Calculated properties

formula & case & functional & remark & ΔE‡ (from the adsorbed state) [eV] & ΔE_TS (vs. separated reactants) [eV] \\
\hline
bare CoSi2(111) slab with a Si-Co-Si top trilayer & reaction BuSH → SBu* + H* (by S-H scission; BuSH = butanethiol), 1.10 nm² cell & r²SCAN+rVV10 & this method missed its lab check on barriers & 0.44 & -0.86 \\